Q: What does r2SCANh give for LuNaO2 (I4_1/amd) (lattice parameters set to NaYO2 values)?
A: The calculated energy gap is 5.20 eV.

Task: estimate the HSE12s+SOC result for MnP-type PtGe (Pnma) ((100)-plane biaxial strain: +1.5%).
Answer: calculated energy gap 0.00 eV
Measurements on unstrained PtGe (B31, Pnma) find a band gap of 0 eV (a metal, no gap).

Q: What does GW (G₀W₀@HSE06) give for InCdGaF6 (P312) (+3.6% biaxial strain in the (0001) plane, other dimensions held)?
A: The calculated energy gap is 6.27 eV.

Task: estimate the AM05 result for CrB-type NiB ([010] axis strained uniaxially by -1.5%).
Answer: calculated energy gap 0.00 eV
As measured, unstrained NiB (Cmcm) has a band gap of 0 eV (metallic, no gap).

Q: What does DFT-HSE06 give for Be2RaAsP (Cmcm)?
A: The calculated energy gap is 0.93 eV.

Q: What does PBEsol+DMFT give for InCoSc2 (P4/mmm) ((100) biaxial strain, ε_∥ = -1.5%, ε_⊥ = 0)?
A: The calculated energy gap is 0.00 eV.

Task: estimate the DFT-PBEsol result for ordered W0.5Mo0.5Si (Imm2).
Answer: calculated energy gap 0.00 eV

Q: What does DFT-r2SCAN give for Sn4CuPd2 (R-3m) (at p = 1 GPa)?
A: The calculated energy gap is 0.00 eV.